DFT results

formula; case; functional; remark; ¹⁷O quadrupolar coupling constant C_Q [MHz]
amorphous InGaZnO₄ (a-InGaZnO₄); "O atom (bonded to 1 In and 2 Ga; 2.77 Å from the defect) at an O vacancy holding two H (charge 0; as two H on metals; the missing O was bonded to 1 In, 1 Ga and 1 Zn; nearest metals Ga at 1.8 Å, Zn at 2.2 Å, In at 2.3 Å, Zn at 2.8 Å and Ga at 3.6 Å)"; LAK on r2SCAN geometries; "such values missed their lab check; a learned potential made the glass; includes a lasting rearrangement of the glass"; 4.40